First-principles data

When monoclinic Sr2ScBiO6 in P21/c is calculated with HSE06, the calculated largest energy gap near the Fermi level is 3.873 eV and the calculated E_LUMO − E_HOMO is 3.873 eV.

When orthorhombic ordered AlP0.875As0.125 in Amm2 is calculated with DSH, the calculated largest energy gap near the Fermi level is 2.391 eV and the calculated E_LUMO − E_HOMO is 2.391 eV.

We ran HSE06 on a neutral selenium vacancy (site 5 of 5) in triclinic ordered CdS0.1Se0.5Te0.4 in P1 (calculated in a cell of 40 atoms) and found that its calculated largest energy gap near the Fermi level is 1.187 eV and its calculated E_LUMO − E_HOMO is 1.187 eV.

We ran HSE06 on P substituting for S (site 2 of 3) in Pb7S3Se4 in Cm (1 in 9) and found that its calculated largest energy gap near the Fermi level is 0.636 eV and its calculated E_LUMO − E_HOMO is 0.000 eV.